| Crystal | Symmetry | Case | Theory | Remark | Result |
|---|---|---|---|---|---|
| trigonal FeMoPAs | P3m1, trigonal | - | DFT (PBE) | - | total DOS at the Fermi energy 0.654 states/eV per atom; average band velocity magnitude at EF 2.822 10⁵ m/s |
| tetragonal BaSnO2Te | P4/mmm, tetragonal | - | DFT (PBE) | - | total DOS at the Fermi energy 0.353 states/eV per atom; isotropic shear modulus μ (Hill approximation) 30.61 GPa; Young's modulus E in the Hill approximation 78.50 GPa; elastic stiffness constant C11 117.4 GPa; elastic stiffness constant C12 78.50 GPa; elastic stiffness constant C13 12.81 GPa |
| rhombohedral AlGaSe2Te | R3m, rhombohedral | same cell size and shape as SbGaSe2Te | r²SCAN+D3(BJ)-ATM | - | total DOS at the Fermi energy 0.254 states/eV per atom |
| orthorhombic Si5Ge2CSn2 | Imm2, orthorhombic | P = 6 GPa | r2SCAN meta-GGA | - | total DOS at the Fermi energy 0.123 states/eV per atom |
| TaW | Cmmm | - | DFT (PBE) | - | total DOS at the Fermi energy 0.774 states/eV per atom; average band velocity magnitude at EF 6.234 10⁵ m/s |
| trigonal ReMoSe2S2 | P3m1, trigonal | - | DFT (PBE) | - | total DOS at the Fermi energy 0.520 states/eV per atom |
| zinc-blende Sn0.5Ge0.5 | - | P = 1.5 GPa | DFT (PBE) | - | total DOS at the Fermi energy 0.035 states/eV per atom |
| cubic NiS (nickel(II) sulfide) | Fm-3m, cubic | - | revPBE | - | total DOS at the Fermi energy 0.731 states/eV per atom; average band velocity magnitude at EF 6.356 10⁵ m/s |
| B2 NiMn | - | P = 4 GPa | DFT (PBE) | - | total DOS at the Fermi energy 0.803 states/eV per atom; average band velocity magnitude at EF 3.442 10⁵ m/s; near-EF spin polarization -70.20 %; largest on-site spin moment 3.384 μB |
| alpha-tantalum | - | - | DFT (PBEsol) | - | total DOS at the Fermi energy 1.272 states/eV per atom; average band velocity magnitude at EF 6.363 10⁵ m/s |
| In2SbBi | P4mm | at 1.5 GPa | revPBE | - | total DOS at the Fermi energy 0.301 states/eV per atom |
| tetragonal Pb2BiTaO6 | P4/mmm, tetragonal | - | DFT (PBEsol) | - | total DOS at the Fermi energy 0.188 states/eV per atom |
| TiPSe3 | - | 2D sheet, same cell size and shape as TiPS3 | DFT-LDA | doubtful | total DOS at the Fermi energy 0.757 states/eV per atom; near-EF spin polarization 0.32 %; largest on-site spin moment 0.442 μB |
| SnGeTe2 | Pmn21 | at 1 GPa | DFT-LDA | - | total DOS at the Fermi energy 0.058 states/eV per atom |
| monoclinic CrCoSb4 | P2/m, monoclinic | - | DFT (PBEsol) | - | total DOS at the Fermi energy 0.421 states/eV per atom; near-EF spin polarization -49.61 %; largest on-site spin moment 1.897 μB |
| trigonal YCd2Si2 | P-3m1, trigonal | - | DFT-LDA | - | total DOS at the Fermi energy 0.354 states/eV per atom |
| orthorhombic Mo2AlCu | Pmm2, orthorhombic | P = 8 GPa | RPBE | - | total DOS at the Fermi energy 0.655 states/eV per atom; average band velocity magnitude at EF 3.620 10⁵ m/s |
| HgPb2Sn | Cm | at 4.5 GPa | DFT (PBEsol) | - | total DOS at the Fermi energy 0.464 states/eV per atom; average band velocity magnitude at EF 10.98 10⁵ m/s |
| tetragonal Ag4PdNiSn2 | P-4m2, tetragonal | - | DFT (PBE) | doubtful | total DOS at the Fermi energy 0.430 states/eV per atom |
| orthorhombic ordered NiGe0.5Si0.5 | Pmc2_1, orthorhombic | (001) in-plane biaxial strain of +3% | r2SCAN meta-GGA | - | total DOS at the Fermi energy 0.329 states/eV per atom; strain energy 17.42 meV per atom; direction-averaged in-plane stress σip (positive for tension) 6.624 GPa |
| rhombohedral HfCl3 (hafnium trichloride) | R-3, rhombohedral | - | DFT-LDA | - | total DOS at the Fermi energy 0.745 states/eV per atom |
| rhombohedral ordered NiSi0.25Ge0.75 | R3, rhombohedral | - | r2SCAN meta-GGA | - | total DOS at the Fermi energy 0.297 states/eV per atom |
| Ni2AgSn | Fm-3m | - | DFT (PBE) | - | total DOS at the Fermi energy 0.584 states/eV per atom; average band velocity magnitude at EF 6.059 10⁵ m/s; isotropic shear modulus μ (Hill approximation) 30.07 GPa; Young's modulus E in the Hill approximation 83.95 GPa; elastic stiffness constant C11 144.6 GPa; elastic stiffness constant C12 129.4 GPa |
| C15 HfZn2 | Fd-3m, cubic | - | revPBE | - | total DOS at the Fermi energy 1.419 states/eV per atom; isotropic shear modulus μ (Hill approximation) 55.57 GPa; Young's modulus E in the Hill approximation 141.6 GPa; elastic stiffness constant C11 176.6 GPa; elastic stiffness constant C12 68.51 GPa; elastic stiffness constant C44 56.62 GPa |
| tetragonal La2MnAlO6 | P4/mmm, tetragonal | - | DFT (PBE) | - | total DOS at the Fermi energy 0.219 states/eV per atom; near-EF spin polarization -52.86 %; largest on-site spin moment 3.185 μB |
| rutile PtO2 | P42/mnm | - | DFT-LDA | - | total DOS at the Fermi energy 0.543 states/eV per atom |
| orthorhombic CuCoPtNi | Pmmm, orthorhombic | (100) in-plane biaxial strain of +1.5% | DFT-LDA | - | total DOS at the Fermi energy 1.482 states/eV per atom; average band velocity magnitude at EF 2.384 10⁵ m/s; near-EF spin polarization -64.72 %; largest on-site spin moment 1.674 μB; strain energy 3.912 meV per atom; direction-averaged in-plane stress σip (positive for tension) 3.469 GPa |
| ZrTaNbVC4 | R3m | +3% biaxial strain in the (0001) plane | DFT (PBE) | - | total DOS at the Fermi energy 0.463 states/eV per atom |
| MgSiN2 | P-6m2 | - | PBE+D3(BJ) | - | total DOS at the Fermi energy 0.700 states/eV per atom; average band velocity magnitude at EF 1.724 10⁵ m/s |
| rhombohedral ordered Hg3P0.5As1.5 | R-3m, rhombohedral | same cell size and shape as Cd6PAs3 | DFT (PBE) | - | total DOS at the Fermi energy 0.463 states/eV per atom |
| B1 zirconium nitride | - | - | DFT-LDA | - | total DOS at the Fermi energy 0.322 states/eV per atom; average band velocity magnitude at EF 10.55 10⁵ m/s |
| monoclinic ZnSnO3 (zinc metastannate) | Cm, monoclinic | - | DFT (PBEsol) | - | total DOS at the Fermi energy 0.041 states/eV per atom |